First-principles data

Within r2SCAN, the RuRh2Co(110) surface in P4/mmm (5.6 Å film) (remark: doubtful) is found to have a work function of 4.81 eV.
the ScAuIn(11-20) surface in P-6m2 (7.0 Å film) was studied in LDA, where its average DOS within approximately ±0.2 eV of the Fermi level equals 0.826 states/eV per atom.
Pd4SnPb in Pmn21 was studied in PBEsol, where its average DOS within approximately ±0.4 eV of the Fermi level equals 0.406 states/eV per atom and its mixing enthalpy with respect to Pnma Pd2Sn and Pnma Pd2Pb equals 10.20 meV/atom.
A neutral Te-on-Mo antisite (site 2 of 2) in WMo2VTe8 in P1 (24-atom cell) was studied in r²SCAN+rVV10 (remark: doubtful), where its average DOS within approximately ±0.4 eV of the Fermi level equals 0.261 states/eV per atom, its spin polarization ratio near the Fermi energy equals 10.90 %, its net magnetic moment of the simulation cell (spin only) equals 1.986 μB and its maximum local spin moment equals 1.762 μB.